First-principles data

bare Pt(111), one impact of a neutral 6.8 eV Xe atom, incident at 30° from the normal, on a line that passes 0.61 Å from Pt at the top and 0.42 Å from Pt 2.3 Å below the top, slab at 0 K, depths below the host's highest atom, negative above it by r2SCAN molecular dynamics (remark: one trajectory, not a mean) → kinetic energy (KE) of the bombarding particle after 1.3 fs 6.86 eV, kinetic energy (KE) of the bombarding particle after 24 fs 6.91 eV, kinetic energy (KE) of the bombarding particle after 44.4 fs 6.89 eV, kinetic energy (KE) of the bombarding particle after 65 fs 6.55 eV, kinetic energy (KE) of the bombarding particle after 86.6 fs 5.29 eV, kinetic energy (KE) of the bombarding particle after 113.2 fs 1.34 eV
Al3Sc (space group Pm-3m), Hf on Sc's site at the coherent twin boundary on (111) by PBEsol on r2SCAN geometries (remark: not checked against measurements; the reference site may not be converged) → E$_{seg}$ at the site nearest the fault plane, negative for binding 0.059 eV, ΔE$_{seg}$ (most favorable site near the fault, negative = segregation favored) 0.041 eV
amorphous mixed oxide of indium, gallium and zinc in the atomic proportions 10:1:1, O atom (bonded to 3 In and 1 Ga; 3.68 Å from the defect) at an O vacancy (charge +2; the missing O was bonded to 2 In and 1 Ga; nearest metals In at 2.0 Å, In at 2.2 Å, Ga at 2.3 Å, In at 3.6 Å and Zn at 3.8 Å) by r2SCAN meta-GGA (remark: not checked against measurements; a learned potential made the glass; includes a lasting rearrangement of the glass; without the cell's charged background, about 0.2 eV higher per unit of positive charge; with the core hole its sign may differ) → initial-state O 1s core-level binding energy shift relative to the O average in the defect-free film 0.22 eV, ΔE$_B$(O 1s, initial state) with respect to the same site in the defect-free cell 0.07 eV
bare Ru(0001), band of the Mo-O stretch of O bonded to Mo and Ru (one mode per cell) at the reacting site after the step MoO2Cl2 → MoOCl2* + O*, 1.0 nm² cell by rev-vdW-DF2 (remark: such values missed their lab check in r2SCAN+rVV10; the product may have lower forms) → harmonic vibrational wavenumber ν̃ 778 1/cm
clean GaN (10-10), reaction GeH4(g) → GeH3* + H* (dissociative adsorption; GeH3 goes to the N atom and H to the Ga atom) at two bonded surface atoms (bare Ga and bare N), 1.32 nm² slab cell by ωB97M-V//r2SCAN+rVV10 (remark: not checked against measurements) → adsorption energy before reaction (negative if bound) -0.46 eV, ΔE$_{rxn}$ from the separated reactants to the product -2.09 eV, reaction energy at the most stable site found, from separated reactants to product -2.41 eV
native oxide of Co metal (wurtzite CoO(0001) model, 5.7 bridging OH groups per nm²), reaction SiMe3(NMe2) → SiMe3* + NMe2* (SiMe3(NMe2) = (dimethylamino)trimethylsilane), A = 1.40 nm², P = 10 Pa by transition-state theory on optB88-vdW//r2SCAN+rVV10 (remark: r2SCAN+rVV10 missed its lab check on sticking probabilities; a higher saddle may lie on the way; no saddle was found; the product can fall back, so it assumes a further step that takes 1 s; this method nearly closes the oxide's gap; with estimated vibrations) → log10 of the site-normalised net rate (s⁻¹) at 150 °C, parallel reactions not considered -1.9, log10 of the site-normalised net rate (s⁻¹) at 250 °C, parallel reactions not considered -4.3, log10 of the site-normalised net rate (s⁻¹) at 350 °C, parallel reactions not considered -5.9, log10 of the site-normalised net rate (s⁻¹) at 450 °C, parallel reactions not considered -7.0
iridium (space group Fm-3m), S at a vacancy trap site, S coordinated by 8 Ir by r2SCAN meta-GGA (remark: rough, from a coarse k-mesh) → relaxation volume 2.8 Å³
bare RuAl(110) surface, C atom (bonded to 2 C and 2 Co) of intact adsorbed dicobalt hexacarbonyl tert-butylacetylene, adsorption density 1.00 nm⁻² by r2SCAN on r2SCAN+rVV10 geometries (remark: at best metastable, as a reacted form is lower) → ground-state Bader charge of C -0.17 e, QTAIM charge of C in the presence of the core hole, including the hole's charge -1.18 e, extra electrons in the adsorbate's Bader volumes with the core hole relative to the ground state (overestimate of charge transfer) 0.90
HfZrO4 (space group Pc), interstitial H next to interstitial H, polar orthorhombic phase, Hf and Zr in alternate (001) planes, charge -1, spin 1/2, about C1 symmetry, nucleus: Zr with 7 O at 2.06 to 2.33 Å and 1 H at 2.22 Å, 3.71 Å from the atom with the most spin by r2SCAN on HSE06 geometries (remark: not checked against measurements; this charge is never the stable one) → C$_Q$(⁹¹Zr) -19.0 MHz
Si$_3$H$_8$ on Si-terminated TaSi$_2$(10-12) with 9.2 Cl atoms per nm² preadsorbed, simulation cell of 1.53 nm² in the surface plane by RPBE//rev-vdW-DF2 (remark: the same calculation in rev-vdW-DF2 missed its lab check on clean surfaces; the surface itself rearranges; it may split as it lands; may include a further rebuilding of the surface; the layer is metastable) → adsorption energy, with more negative values meaning stronger binding 0.25 eV
h-boron nitride, Ti at the B position by r2SCAN+rVV10 (remark: the spin is unsure) → no. of unpaired e⁻ (charge +1) 0.0, no. of unpaired e⁻ (charge 0) 1, no. of unpaired e⁻ (charge -1) 2, m$_{loc}$(Ti), q = 0, PAW-sphere projection 0.74 μ_B, m$_{loc}$(Ti), q = -1, PAW-sphere projection 1.08 μ_B
β-Si$_3$N$_4$(0001) surface terminated with 6.0 NH$_2$ and 6.0 NH per nm², band of the N-H stretch of NH bonded to two Si (one mode per cell) at the reacting site after the step N-HfCl3* + NH3 → N-HfCl2(NH2)* + HCl (earlier: HfCl4 binds at N-H and loses Cl as HCl), lateral cell size 1.5 nm² by r2SCAN+rVV10 (remark: not checked against measurements; the product may have lower forms) → IR intensity per cell from the dynamic dipole normal to the surface 13 km/mol
chlorinated monoclinic HfO2(-111), with 2.3 terminal Cl and 6.9 bridging Cl per nm², one impact of a neutral 25 eV Ar atom, incident along the normal, on a line that passes 0.48 Å from Cl 1.1 Å above the top and 1.72 Å from Hf 0.6 Å below the top, slab at 0 K, depths below the host's highest atom, negative above it by r2SCAN molecular dynamics (remark: one trajectory, not a mean) → distance between the projectile and the closest atom at time 1.2 fs 3.69 Å, distance between the projectile and the closest atom at time 7.1 fs 3.05 Å, distance between the projectile and the closest atom at time 13 fs 2.42 Å, distance between the projectile and the closest atom at time 19.3 fs 1.85 Å, distance between the projectile and the closest atom at time 23.9 fs 1.65 Å, distance between the projectile and the closest atom at time 29.7 fs 1.83 Å
gaseous Os(OH)4, name: tetrahydroxoosmium by binary-encounter-Bethe (BEB) theory on Hartree-Fock orbitals with an ωB97M-V threshold (remark: not checked against measurements; its ionization threshold is unsure; Hartree-Fock's electronic state may differ from DFT's; a ground state's spin is unsure) → total ionisation cross section σ$_{ion}$ for 10 eV electrons 0.0502 Å², total ionisation cross section σ$_{ion}$ for 12 eV electrons 0.187 Å², total ionisation cross section σ$_{ion}$ for 15 eV electrons 0.787 Å², total ionisation cross section σ$_{ion}$ for 20 eV electrons 2.77 Å², total ionisation cross section σ$_{ion}$ for 30 eV electrons 6.36 Å², total ionisation cross section σ$_{ion}$ for 50 eV electrons 9.82 Å²
gas-phase reaction SiHEt3 → SiEt3 + H by CCSD(T)//PBE0-D3(BJ) → bond dissociation enthalpy at 298 K 393.2 kJ mol⁻¹
Ga$_2$O$_3$ (amorphous), O vacancy (charge +1; the missing O was bonded to 3 Ga; nearest metals Ga at 1.7 Å, Ga at 1.8 Å, Ga at 2.1 Å, Ga at 3.1 Å and Ga at 3.1 Å) by HSE06 hybrid DFT (remark: not checked against measurements; a learned potential made the glass) → E(q) − [E(q+1) + E(q−1)]/2 (positive means charge state q is never stable) 0.96 eV
fcc Ir(110) under a thin melt-quenched Al2O3 layer, layer of 52 atoms per nm², mean of 2 samples, 125 Å² surface cell by PBEsol + Boltzmann transport (remark: the same calculation in r2SCAN missed its lab check; a learned potential made the layer) → fraction of drift momentum lost in surface scattering, 1 - p (0 if specular) 0.717, (ρ$_{film}$ − ρ$_0$)·t/2 for a thick film with two identical surfaces, averaged over current directions 4.98 μΩ cm nm, thickness-normalised excess resistivity Δρ·d for one surface of a thick film, current in the [1-10] direction 3.85 μΩ cm nm, thickness-normalised excess resistivity Δρ·d for one surface of a thick film, current in the [001] direction 6.11 μΩ cm nm
Co(CO)$_3$(a) → Co(CO)$_2$(a) + CO(a), CoAl(110), Al/Co termination by optB88-vdW//rev-vdW-DF2 (remark: the same calculation in rev-vdW-DF2 missed its lab check; an earlier saddle may be higher) → forward barrier E$_a$,fwd, referenced to the adsorbed reactant 0.37 eV
aluminum(III) oxide (space group R-3c), corundum structure, (11-20)[1-100] shear, all other stress components relaxed by r2SCAN meta-GGA → elastic strain energy per atom at a shear strain of 1.4% 0.9 meV/atom, elastic strain energy per atom at a shear strain of 3.5% 5.4 meV/atom, elastic strain energy per atom at a shear strain of 7% 21.4 meV/atom, elastic strain energy per atom at a shear strain of 10.5% 46.9 meV/atom, elastic strain energy per atom at a shear strain of 14% 80.1 meV/atom
ScPt$_2$Si (space group Cmcm), r²SCAN meta-GGA geometry, axes labelled b, c, a from longest to shortest by LAK + Boltzmann transport with a constant mean free path (remark: not checked against measurements) → orbital MR (B ⊥ I, Bλ = 100 T nm, three-axis average) 0.69 %, orbital MR (B ⊥ I, Bλ = 1000 T nm, three-axis average) 23 %, three-axis-averaged longitudinal orbital magnetoresistance at Bλ = 100 T·nm 0.25 %, three-axis-averaged longitudinal orbital magnetoresistance at Bλ = 1000 T·nm 6.7 %
the reaction CF2C(O)CC(CF3)O* → CF3C(O)CC(CF)O* + F* on Al-terminated θ-CuAl2(001) by rev-vdW-DF2 (remark: the surface itself rearranges) → C–F distance in the transition state, breaking bond 1.64 Å, magnitude of the imaginary frequency at the transition state in the rigid-slab approximation 115 1/cm, net atomic Bader charges summed over the adsorbate in the transition state -4.08 e, zero-point energy correction to the forward activation energy -0.04 eV
amorphous mixed oxide of indium, gallium and zinc in the atomic proportions 3:1:1, O atom (bonded to 1 In, 1 Ga and 2 Zn; 3.54 Å from the defect) at interstitial H (charge -1; as a hydroxyl; nearest metals Ga at 2.5 Å, In at 2.7 Å, In at 3.0 Å, In at 3.0 Å and In at 3.3 Å) by r2SCAN meta-GGA (remark: such values missed their lab check; a learned potential made the glass; it may ionize in a larger cell; metals trap two of the electrons, and in HSE06 such forms are almost never as stable as charge +1; includes a lasting rearrangement of the glass) → ¹⁷O quadrupole coupling C_Q (eQV_zz/h) -1.56 MHz, asymmetry η$_Q$ of the quadrupole coupling tensor 0.87
conversion of adsorbed IrF6 and adsorbed AlCl2 into adsorbed IrF5 and adsorbed AlCl2F on Al/Ir-terminated IrAl(110) by RPBE//rev-vdW-DF2 (remark: this method puts whole depositions too far uphill; the surface itself rearranges) → reaction energy with each species adsorbed separately -2.91 eV
inward diffusion of O at the Ru/Si-terminated CsCl-type RuSi(110) surface, the most weakly bound atom of an adsorbed layer of 5.5 O atoms/nm² (4 per cell), with the others left on the surface, from its most stable site on the surface to that 2.15 to 4.3 Å deep by r2SCAN+rVV10 on rescaled rev-vdW-DF2 geometries (remark: not checked against measurements; the layer reconstructs the surface, and other reconstructions may be lower) → overall electronic energy barrier (w/o ZPVE) 4.30 eV
gaseous RuO2I⁻, singlet, anion of: iododioxoruthenium by ωB97X-D3(BJ) → harmonic wave number ν̃ of vibration 1 of 6 in order of increasing energy 130 1/cm, harmonic wave number ν̃ of vibration 2 of 6 in order of increasing energy 193 1/cm, harmonic wave number ν̃ of vibration 3 of 6 in order of increasing energy 197 1/cm, harmonic wave number ν̃ of vibration 4 of 6 in order of increasing energy 314 1/cm, harmonic wave number ν̃ of vibration 5 of 6 in order of increasing energy 961 1/cm, harmonic wave number ν̃ of vibration 6 of 6 in order of increasing energy 1031 1/cm
otherwise H-covered Si(110), reaction PH2C(CH3)3(g) → PHC(CH3)3* + H* (dissociative adsorption) at two bonded surface atoms (bare Si and bare Si), 1.25 nm² cell by transition-state theory on r2SCAN+rVV10 (remark: this method missed its lab check on barriers) → log10 of the rate constant in s⁻¹ from the adsorbed state at 400 °C 8.4, log10 of the rate constant in s⁻¹ from the adsorbed state at 600 °C 9.5, log10 of the rate constant in s⁻¹ from the adsorbed state at 800 °C 10.2, log10 of the rate constant in s⁻¹ from the adsorbed state at 1000 °C 10.7
the reaction SiCl3CH3* → SiCl2CH3* + Cl* on Si-terminated TiSi(210) (axes b < c < a) by rev-vdW-DF2 (remark: this method missed its lab check) → forward barrier E$_a$,fwd, referenced to the adsorbed reactant 0.33 eV, E$_{TS}$ − E(gas-phase reactant) -0.29 eV
CH$_3$NCH$_2$(ads) → CH$_3$NCH(ads) + H(ads) on the Rh(111) surface by harmonic transition-state theory on r2SCAN+rVV10//rev-vdW-DF2 (remark: the same calculation in rev-vdW-DF2 missed its lab check on barriers; the slab's lower magnetic state isn't used) → log10 k$_f$(200 °C) in s⁻¹ 10.7, log10 k$_f$(300 °C) in s⁻¹ 11.2, log10 k$_f$(400 °C) in s⁻¹ 11.5, log10 of the site-normalized backward rate constant in s⁻¹ at unit coverages, 300 °C 6.5, log10 of the reactive sticking coefficient at 300 °C 0.0
vacant Si site near the boundary between SiO$_2$ and a Si(111) substrate, 0.9 Å into the Si from interface 1, at a site bonded to 1 O + 3 Si, Fermi level at the VBM of Si, against Si by r2SCAN meta-GGA (remark: one site in one model; probably a metastable form; not checked against measurements) → E$_f$ (q = 0) 3.27 eV
an isolated pair of neutral Ne and K atoms, lowest electronic state found, the interaction energy over the bare nuclei's repulsion by scalar-relativistic r2SCAN (remark: not checked against measurements) → screening function φ(0.4 Å) 0.133, screening function φ(0.45 Å) 0.113, screening function φ(0.5 Å) 0.0943, screening function φ(0.6 Å) 0.0632, screening function φ(0.7 Å) 0.0432, screening function φ(0.8 Å) 0.0308
bare Ta(110), ordered monolayer of the thiol C8H18S (R-SH → RS* + ½ H2, R = octyl), 4.35 molecules per nm², 1 per cell by rev-vdW-DF2 → number of gauche defects in the chains 0 per cell, average number of bonds between adsorbate and surface, N$_b$ 4 per molecule, mean molecule–substrate sulfur–tantalum bond distance 2.59 Å
suspended 6-cation-layer-thick TiO$_2$ membrane cut parallel to the (001) plane of anatase (I41/amd), 2×2 periodicity, peroxide formed by adding 2 O to each face per 57 Å² cell by r2SCAN on r2SCAN+rVV10 geometries (remark: not checked against measurements) → surface energy γ (mean of both faces, relative to the crystal and free O2 at 0 K) 1.2 J/m2, reaction energy per O added to the bare film as a peroxide from O$_2$ (negative if favourable) 0.087 eV, absolute vacuum-level difference between the two surfaces 0.01 eV